Calculated properties

DD-r2SCANH run on BaSrCaSeO6 (F-43m) finished: computed min. direct gap = 5.741 eV
HISS run on Ga₃Al₂N₄P (Cm), ε_biax = -2% in the (010) plane finished: computed min. direct gap = 2.344 eV, strain energy Es = 12.39 meV per atom, average in-plane normal stress (+ tensile, − compressive) = -8.290 GPa
HSE06 run on monoclinic AlNbO₄, ε_biax = -1% in the (001) plane finished: computed min. direct gap = 5.380 eV
revPBE0 run on SiSe₂ (Ibam), 8 GPa finished: computed min. direct gap = 3.200 eV
evGW@r2SCAN run on ZnS (P3m1), ε_biax = +0.8% in the (0001) plane finished: computed min. direct gap = 3.896 eV [experiment: unstrained ZnS (zinc blende, F-43m): band gap = 3.68 eV (direct, bulk)]
r2SCAN+D3(BJ)-ATM run on LaAsO4 (I41/a), at 1.5 GPa finished: computed min. direct gap = 5.045 eV
GW (G0W0@LDA) run on RbLiS (P4/nmm) finished: computed min. direct gap = 4.642 eV
GGA-PBEsol run on LiSrP (P-6m2), +2.4% biaxial strain in the (11-20) plane, other dimensions held finished: computed min. direct gap = 0.992 eV